Q: What does r2SCAN meta-GGA give for BeB2C2 (Pmmn) (at 300 K)?
A: The frequency below which phonons contribute 50% of κ_L in 100 nm grains is 265 cm^-1 and the frequency below which phonons contribute 90% of κ_L in 100 nm grains is 604 cm^-1.